Formula, Space group, Case, Theory, Remark, Result
the reaction N2H4* + F* → NH2NH* + HF* on Ir(211) precovered with 12.8 F per nm², -, 1.09 nm² cell, rev-vdW-DF2, "this method missed its lab check on clean surfaces' barriers; the layer rearranges into a higher form than its reference, and a lower one may exist; an adsorbed state may be short-lived", reverse activation energy relative to the separately adsorbed products 0.74 eV
α-Al2O3, -, "complex of a Hf-for-Al substitution and a Hf-for-Al substitution, charge +1, spin 1/2, about D3 symmetry, nucleus: Al with 6 O at 1.84 to 1.97 Å, 3.27 Å from the atom with the most spin, mean of 6 alike", PBEsol on HSE06 geometries, the isotropic part lacks core polarization, a_iso(²⁷Al) 0.60 MHz; ²⁷Al dipolar hyperfine coupling b (A_∥ = a_iso + 2b) 0.29 MHz
amorphous InGaZnO4 (a-InGaZnO4), -, "Zn atom (neighbours O at 1.95, 1.96, 2.04 and 2.10 Å; nearest metal Zn at 2.89 Å; 2.23 Å from the defect) at an O vacancy (charge +2; the missing O was bonded to 1 In, 1 Ga and 2 Zn; nearest metals Zn at 2.2 Å, Zn at 2.4 Å, Ga at 2.5 Å, In at 2.6 Å and Ga at 3.5 Å)", HSE06 ΔSCF on r2SCAN geometries, "not checked against measurements; a learned potential made the glass; without the cell's charged background, about 0.2 eV higher per unit of positive charge", Zn 2p core-level binding energy shift relative to the Zn average in the defect-free film 0.56 eV
hexagonal GaN, -, "complex of a Fe-for-Ga substitution and a Ge-for-Ga substitution, charge +1, spin 5/2, about Cs symmetry, nucleus: Ge with 4 N at 1.88 Å, part of the defect, 3.2 Å from the atom with the most spin", DD-PBE0 on HSE06 geometries, the isotropic part lacks core polarization, isotropic component of the germanium-73 hyperfine tensor -1.09 MHz; ⁷³Ge dipolar hyperfine constant T (A∥ = a_iso + 2T) -0.14 MHz
atomic H adsorbed on Rh(211) precovered with 7.5 C per nm², -, 1.07 nm² cell, optB88-vdW//rev-vdW-DF2, the same calculation in rev-vdW-DF2 missed its lab check on clean surfaces; the surface itself rearranges; the search may have missed a lower arrangement of the layer; may include a further rebuilding of the surface, formation energy referenced to gas-phase H2 -0.55 eV; adsorption energy penalty vs. the clean surface (positive = weaker binding) -0.03 eV
CH3CHI adsorbed on Ru(0001) precovered with 1.3 dmbd per nm², -, "1.59 nm² cell, dmbd: 2,3-dimethylbutadiene", optB88-vdW//rev-vdW-DF2, the same calculation in rev-vdW-DF2 missed its lab check on clean surfaces, "ΔE_f (vs. CH4(g), HI(g), H2(g)) 2.05 eV"
"monoclinic HfO2(001) after fluorination, with 7.6 F atoms/nm² in bridge sites", -, "C atom (bonded to O and 2 C, and to O of the surface) of intact adsorbed hexafluoroacetylacetone (enol), coverage 0.95 per nm²", r2SCAN ΔSCF on r2SCAN+rVV10 geometries, "not checked against measurements; one of several forms of this termination; the surface is metastable, as it has a lower form; at best metastable, as a reacted form is lower", "C 1s core-level shift vs. gas-phase hexafluoroacetylacetone (reference C bonded to O and 2 C, 1.31, 1.36 and 1.52 Å from its non-H neighbours) 0.40 eV; initial-state part of the C 1s shift (relative to C bonded to O and 2 C in gaseous Hhfac, 1.31, 1.36 and 1.52 Å from its heavy neighbours) 1.35 eV; final-state (screening) part of the C 1s shift (relative to C bonded to O and 2 C in gaseous Hhfac, 1.31, 1.36 and 1.52 Å from its heavy neighbours) -0.95 eV"
beta-Si3N4, P6_3/m, "complex of a P-for-Si substitution and a N vacancy, on the N site with 3 Si neighbours at a mean 1.74 Å, net spin 1 μB at charge -1 and 0 μB at charge -2", HISS, one charge is never the lowest (negative U); this method missed its lab check, E(−/2−) - E_VBM 4.80 eV; E_CBM - E(−/2−) 1.82 eV
Si(001) surface with a 2×1 surface unit cell and Br termination, -, "neutral Te atom on Si's site, 2.36 nm² cell", r2SCAN+rVV10, this method missed its lab check; includes a rearrangement of the surface, "ΔE_seg (L9 → L3, sub-dimer-row site), <0 favourable -0.16 eV"
cubic BN (F-43m) with O/(O+N) = 3.12% (2.7×10²¹ cm⁻³), -, "periodic array of neutral dopants, at the undoped r2SCAN lattice, no spin-orbit coupling", LAK on r2SCAN geometries, not checked against measurements, "Fermi level position above the CBM (pristine host, same electron density, compensating jellium) 0.725 eV"
wurtzite Al0.67Sc0.33N with Ca on 2.08% of the cation sites and Ti on 2.08% of the cation sites, -, "stress-free, one quasi-random Al30Sc16TiCaN48 cell, uniform polarization reversal through the layered hexagonal structure", PBEsol, the same calculation in r2SCAN+rVV10 missed its lab check; real films switch at far lower fields, "forward intrinsic coercive field (maximum-slope estimate from the switching path) 8.0 MV/cm; intrinsic switching field from the maximum slope of the energy path, backward 7.7 MV/cm"
Hf1 O4 Zr1, Pc, "complex of a Sr-for-Hf substitution and an O vacancy, polar orthorhombic phase, Hf and Zr in alternate (001) planes, charge +1, spin 1/2, on the O site with 2 Hf and 1 Zr at a mean 2.11 Å, about C1 symmetry, nucleus: Zr with 7 O at 2.06 to 2.29 Å, 2.09 Å from the atom with the most spin", r2SCAN on HSE06 geometries, this charge is never the stable one; the isotropic part lacks core polarization; in a test radical the isotropic part was over 25% off the all-electron value, anisotropic component (A∥ − A_iso)/2 of the ⁹¹Zr hyperfine tensor 0.50 MHz
amorphous In-Zn mixed oxide with a molar In-to-Zn ratio of 2:1, -, "In atom (bonded to 6 O; 3.60 Å from the defect) at interstitial H (charge -1; as H on metal; nearest metals In at 1.9 Å, In at 1.9 Å, In at 2.5 Å, In at 3.1 Å and In at 3.4 Å)", r2SCAN, "not checked against measurements; a learned potential made the glass; the structure isn't a minimum in HSE06; usually not the lowest form at this charge; includes a lasting rearrangement of the glass; without the cell's charged background, about 0.2 eV higher per unit of positive charge; with the core hole its sign may differ", "In 1s binding energy shift without final-state effects, relative to the In average in the defect-free film -0.45 eV; In 1s binding energy shift in the initial-state approximation, relative to the same atom without the defect -0.02 eV"
N1 Ta2, P-3m1, "free-standing wire, 0.46 nm across and running along [0001],, 6 atoms per repeat, as Ta4N2", PBEsol on rescaled r2SCAN geometries, -, largest local magnetic moment on any atom 0.08 μ_B; lowest signed atom-resolved magnetic moment (positive along the largest moment) 0.01 μ_B; net total of the atom-resolved magnetic moments (6-atom cell) 0.24 μ_B
"one Pt atom on free-standing single-layer trigonal-prismatic (1H) MoS2 with one top-face S vacancy, at 4% biaxial tensile strain", -, -, rev-vdW-DF2 on r2SCAN+rVV10 geometries, not checked against measurements, "through-sheet diffusion barrier from above, starting at the landing site 3.77 eV; activation energy for passing through the sheet from below, starting from the landing site 1.03 eV"
"tetragonal P42/nmc HfO2 with Ca and Ta substituting 6.25% and 12.5% of the cations, respectively", -, "stress-free, one quasi-random Hf26Ta4Ca2O64 cell", r2SCAN+rVV10, "the tetragonal cell is distorted, and is tetragonal only on average", V/N_cation 33.76 Å³